{"compound": "germanium (Ge)", "system": "(Sn_Ge + H_i) complex, at the measured lattice, charge 0, spin 1/2, about C3v symmetry, nucleus: Sn with 4 Ge at 2.60 to 2.84 Å, part of the defect and with the most spin", "method": "DD-PBE0 on HSE06 geometries", "remark": "this charge is never the stable one; sensitive to the k-mesh; rough, as it's sensitive to the k-mesh; the isotropic part lacks core polarization", "isotropic ¹¹⁹Sn hyperfine coupling constant A_iso [MHz]": -1893, "A_dip(¹¹⁹Sn) (A∥ = A_iso + 2A_dip) [MHz]": -222}
{"compound": "rutile tin dioxide", "system": "Cu_Sn defect, charge 0, spin 3/2, about C2v symmetry, nucleus: Sn with 6 O at 2.05 to 2.08 Å, 3.58 Å from the atom with the most spin, mean of 2 alike", "method": "r2SCAN on HSE06 geometries", "remark": "the ground state is unsure; the isotropic part lacks core polarization", "isotropic ¹¹⁹Sn hyperfine coupling constant A_iso [MHz]": 10.6, "A_dip(¹¹⁹Sn) (A∥ = A_iso + 2A_dip) [MHz]": -1.66}